mBEEF predicts that tetragonal Hf1 Y1 Zr2 (space group P4/mmm, no. 123) has a cell volume per atom of 24.3 Å³/atom.

SevenNet-0 (machine-learned potential) predicts that monoclinic In3 Y2 Zn1 (space group Cm, no. 8) has a bulk modulus K of 60 GPa.

PET-MAD-S 1.6 (machine-learned potential) gives SiGe3 (space group Cmcm) an average lattice thermal conductivity at 300 K of 48.77 W m⁻¹ K⁻¹ and a κ$_{l}$,avg (300 K, no isotope scattering) of 55.98 W m⁻¹ K⁻¹.

PET-OMat-S+D3(BJ) (machine-learned potential) predicts that trigonal Ga3 In1 Se1 Te3 (space group P3m1, no. 156) has a cell volume per atom of 29.8 Å³/atom.

optB88-vdW predicts that monoclinic Hg1 Mg1 S2 (space group Cm, no. 8) (remark: doubtful) has a directionally averaged hole effective mass (harmonic mean) of 1.466 m_e.

PBEsol gives orthorhombic Ni4 Sn1 Y1 (space group Cmmm, no. 65) a N(E) within ~0.4 eV of E$_{F}$ of 0.801 states/eV per atom.

r2SCAN gives ZrTiSb2O (space group C2/m) (remark: without LO-TO splitting) a top zone-centre optical mode of 689 1/cm.

r2SCAN predicts that tetragonal Ag1 Cd1 Zr4 (space group P4/mmm, no. 123) has a formation enthalpy of -0.12 eV/atom.

r2SCAN gives tetragonal Hf1 In6 Mg2 Zr3 (space group I4mm, no. 107) a min. optical phonon freq. at Γ (imag. as negative) of 48.77 1/cm.

PBEsol gives cubic Ba2 O6 Rh1 Ta1 (space group Fm-3m, no. 225) (remark: doubtful) a directionally averaged hole effective mass (harmonic mean) of 2.009 m_e.

r2SCAN predicts that trigonal Mo1 Nb1 W4 (space group P3m1, no. 156) (remark: doubtful) has a N(E) within ~0.2 eV of E$_{F}$ of 0.349 states/eV per atom.

r2SCAN gives tetragonal P2 Sn1 Zn1 (space group P-4m2, no. 115) (+0.8% biaxial strain in the (001) plane) a lattice parameter a of 4.034 Å, a cell length c of 5.587 Å, a density ρ of 4.493 g/cm³, an average nearest-neighbor distance ⟨d$_{NN}$⟩ of 2.419 Å, a min. Sn–1NN distance of 2.530 Å and a longest center-to-vertex distance in the Sn coordination polyhedron of 2.530 Å. Experiment gives unstrained P2 Sn1 Zn1 (chalcopyrite, I-42d) a density of 4.52 g/cm³ (298 K, X-ray).

PBEsol on HSE06 bands + spin-orbit coupling predicts that cubic Hg1 K2 Te1 (space group Fm-3m, no. 225) has a directionally averaged electron mobility at 300 K of 53.34 cm²/Vs.

r2SCAN predicts that orthorhombic Ni1 Sb1 Sc2 (space group Amm2, no. 38) (on the lattice of Sc2NiAs) has a calculated energy gap of 0.00 eV.

PET-MAD-S 1.6+D3(BJ) (machine-learned potential) predicts that monoclinic Al2 In3 Sb5 (space group Cm, no. 8) has a maximum zone-centre vibrational frequency of the computational cell of 312.6 1/cm.

LDA predicts that FeAu5 (space group Cmmm) has a calculated energy gap of 0.00 eV.